DFT results

trigonal Te(0001) surface (P3_221, #154), 21.8 Å film by r²SCAN+rVV10 (remark: doubtful: it includes the strain energy of another functional's geometry) -> specific surface energy 0.60 J/m²
rhombohedral YGdSb2 (R-3m, #166) by PET-OMat-S (machine-learned potential) (remark: without LO-TO splitting) -> ω_max(Γ) 160 cm-1
monoclinic Sc5YN6 (P2/m, #10), neutral V_Sc (site 1 of 3), 24-atom cell by PBEsol (remark: doubtful: the moment doesn't fit the electron count, so bands are partly filled on this k-mesh) -> net spin magnetisation per cell 0.527 μB, maximum local spin moment 0.061 μB
tetragonal Li4NH(110) surface (I4_1/a, #88), 5.1 Å film by PBE+D2 (remark: doubtful: it includes the strain energy of another functional's geometry) -> specific surface energy 1.11 J/m²
hexagonal YSeH (P-6m2, #187), neutral V_Y, 24-atom cell by HSE06 (remark: doubtful) -> net spin magnetisation per cell 0.498 μB, maximum local spin moment 0.035 μB
In2PAs (I-42d), (110) surface, 4.3 Å film by PBE -> electron affinity (EA) 3.57 eV
ilmenite-type ZnTiO3 (R-3), (0001) surface, 13.8 Å film by HSEsol -> computed bandgap 4.80 eV [experimental value: bulk ZnTiO3 (R-3): band gap 3.06 eV]
B2 CoFe (Pm-3m) by PW91 -> density of states at the Fermi energy 0.759 states/eV per atom, ⟨vF⟩ 3.293 10⁵ m/s, spin polarization around the Fermi energy -63.48 %, maximum local spin moment 2.792 μB [experimental value: ordered moment 2.9 μB (for Fe, ordered alloy, neutron diffraction and magnetometer)]
Ga-I, neutral Ga_i, 32-atom cell by MS2 -> DOS near EF (about ±0.4 eV) 0.295 states/eV per atom
Al2O3, (0001) film, about 9 Å thick, with Ga for the outermost Al by PBE0@PBE -> computed bandgap 6.51 eV
Rh2O3 (R-3c), (0001) surface, 7.0 Å film by PBE -> VBM depth below vacuum 4.88 eV
monoclinic GeSi6 (Cm, #8) by r2SCAN -> length of lattice vector a 6.698 Å, lattice constant b 3.867 Å, c-axis lattice parameter 22.21 Å
In3Ga3B2N8 (Cm) by PBE -> atomic volume 12.1 A^3/atom
hexagonal diamond Sn (P63/mmc), (0001) surface, 11.3 Å film, hydrogen-capped by PBEsol -> surface formation energy with respect to the bulk and H2 molecules 0.386 J/m²
orthorhombic Zr2TiHfO8 (C222, #21) by PBEsol -> ε∞ (isotropic average) 4.872, isotropically averaged refractive index n(λ → ∞) 2.207
orthorhombic NbTiGe4 (F222, #22) by LDA -> DOS near EF (about ±0.2 eV) 0.335 states/eV per atom